First-principles data

At the HSE06 level, a neutral Cu$_{i}$ center in Al2 O4 Sn1 [Ama2] (calculated in a cell of 42 atoms) shows a computed maximum gap around the Fermi energy of 2.642 eV, a computed ε(lowest unoccupied) − ε(highest occupied) of 0.916 eV, a net μ$_{spin}$ per cell of 1 Bohr magnetons and a highest spin magnetic moment among all atomic sites of 0.151 Bohr magnetons.
At the HISS level, Nb substituting for Si (site 2 of 3) in open-framework Si (Si24) [Cmcm] (1 in 36) shows a computed maximum gap around the Fermi energy of 1.041 eV, a computed ε(lowest unoccupied) − ε(highest occupied) of 1.041 eV, a net μ$_{spin}$ per cell of 1 Bohr magnetons and a highest spin magnetic moment among all atomic sites of 0.714 Bohr magnetons. In experiments on undoped Si (Si24, Cmcm), the band gap is 1.35 eV (quasi-direct).